| formula | system | functional | remark | d_Cl-B [angstrom] | height above the topmost non-hydrogen atom of the adsorbate-free surface [angstrom] |
|---|---|---|---|---|---|
| bare β-Si3N4(10-10) | Cl atom (bonded to B) of intact adsorbed BCl3, coverage 0.76 per nm² | r2SCAN+rVV10 | at best metastable, as a reacted form is lower; a bond of the surface opens | 1.72 | 2.8 |